ordered SnS0.25Se0.75 (Pm, #6) by DFT (LDA) -> electron effective mass 0.21 m_e
high tridymite (silica), +1.5% shear, axes [0001] and [1-100] by DFT-PBE (remark: doubtful) -> hole mass (harmonic mean over directions) 1.502 m_e
RuCu9Al2 (P-3m1, #164) by SevenNet-0 (machine-learned potential) -> volume 12.5 Å³/atom
ZrSi2CGe2 (P3m1) by DFT-PBEsol -> density 5.168 g/cm³, mean distance to the nearest neighbour 2.209 Å, lattice constant a 3.143 Å, lattice constant c 11.45 Å, mean distance from the Zr site to its 10 nearest neighbours 3.006 Å
RbMgBi (P4/nmm, #129) by PET-OMAD-S (machine-learned potential) -> shear modulus (Hill average) 11.14 GPa, Young's modulus (Hill average) 27.69 GPa, elastic constant C11 38.34 GPa, elastic constant C12 8.91 GPa, elastic constant C13 10.71 GPa, elastic constant C33 25.98 GPa
CoNi4Si10 (C2/m, #12), biaxially strained by -1% in the (001) plane by DFT-PBEsol -> longest distance from Ni to its first shell of neighbours 2.351 Å, strain normal to the (001) plane 1.159 %
ordered Hf0.5Ti0.5Si2 (Amm2, #38), uniaxial [001] strain of -1.5% by vdW-DF-cx (remark: doubtful: the average over energy may be far from the value at the Fermi level itself, and can even change the other way) -> density of states within about 0.2 eV of the Fermi level 0.241 states/eV per atom
ordered AlP0.25As0.75 (Pmm2, #25) by WC -> electron effective mass 0.30 m_e
rutile cobalt(II) fluoride by HSE03 -> calculated band gap 4.70 eV
TaMo2C3 (P-6m2, #187) by DFT (LDA) -> density of states within about 0.4 eV of the Fermi level 0.400 states/eV per atom
Sn2AsF (Pmn21), at 0.5 GPa by DFT (LDA) -> calculated smallest direct gap 0.724 eV
ordered Mg0.2Cd0.8O (Cm, #8) by PET-OMAD-S+D3(BJ) (machine-learned potential) -> volume 14.9 Å³/atom
Al6P3As2Sb (C2, #5), +1.2% shear, axes [010] and [001] by DFT-PBE -> electron effective mass 0.28 m_e
NbSi (Cmmm) by MACE-MPA-0 (machine-learned potential) -> volume 15.8 Å³/atom
Rb2LiMoF6 (Fm-3m, #225), at the lattice parameters of Cs2LiMoF6 by DFT-PBE -> magnetic moment 0.30 μB/atom
InCu7O4 (C2/m, #12), biaxially strained by -2% in the (001) plane by DFT-r2SCAN -> lattice constant a 6.228 Å, lattice constant b 5.849 Å, lattice constant c 9.398 Å, density 6.147 g/cm³, mean distance to the nearest neighbour 1.884 Å, shortest distance from Cu to its first shell of neighbours 1.819 Å
YLuO3 (P3m1, #156) by DFT-r2SCAN -> lattice constant a 3.620 Å, lattice constant c 17.40 Å, density 7.869 g/cm³, mean distance to the nearest neighbour 2.247 Å, shortest distance from O to its first shell of neighbours 2.167 Å, longest distance from O to its first shell of neighbours 2.561 Å
WSeTe, free-standing 2D crystal, +1% in-plane uniaxial strain perpendicular to the shortest lattice vector by DFT-PBEsol -> lattice constant a 3.371 Å, lattice constant b 5.882 Å, mean distance to the nearest neighbour 2.589 Å, height between the outermost atoms 3.752 Å, shortest distance from W to its first shell of neighbours 2.529 Å, longest distance from W to its first shell of neighbours 2.711 Å
PbGeO3 (Cmcm) by PBE+D3 (remark: doubtful: it includes the strain energy of another functional's geometry) -> formation energy -1.41 eV/atom
CrPS4 (chromium thiophosphate), free-standing 2D crystal by rVV10 -> ionization potential 5.77 eV
SrZrO3 (strontium zirconate) (Amm2, #38) by SevenNet-l3i5 (machine-learned potential) (remark: without LO-TO splitting) -> highest zone-center phonon 547 cm-1
LaBiAl2O6 (R32), +2% biaxial strain in the (0001) plane by MACE-MPA-0 (machine-learned potential) -> energy relative to the unstrained cell 10.95 meV/atom, mean in-plane stress, positive in tension 7.598 GPa
MgScS2I (I-4m2, #119) by MS2 (remark: doubtful: it includes the strain energy of another functional's geometry) -> formation energy -1.51 eV/atom
CdMnCl4, free-standing 2D crystal by DFT-r2SCAN -> magnetic moment 0.83 μB/atom
GeSb2Te4, sheet by revTPSS (remark: doubtful) -> ionization potential 5.01 eV
InAlO3 (R32, #155), biaxially strained by -0.75% in the (11-20) plane by DFT-PBE -> volume 10.8 Å³/atom
CuSnO2 (I4mm, #107) by DFT-PBE -> density of states within about 0.2 eV of the Fermi level 0.547 states/eV per atom, mean Fermi velocity 3.101 10⁵ m/s
TiMo7 (P2/m) by DFT-PBEsol -> density of states within about 0.2 eV of the Fermi level 0.537 states/eV per atom
CrMoO6 (P4/mmm) by DFT-PBEsol (remark: doubtful) -> magnetic moment 0.00 μB/atom
LiCaGa (P-6m2, #187), biaxially strained by -0.8% in the (0001) plane by DFT (LDA) -> density of states within about 0.2 eV of the Fermi level 0.859 states/eV per atom
Ag2TaNbO6 (R3) by DFT-PBEsol -> electron effective mass 0.61 m_e
ordered GaP0.5As0.25Sb0.25 (Pmm2, #25) by DFT (LDA) (remark: doubtful: it includes the strain energy of another functional's geometry) -> formation energy -0.25 eV/atom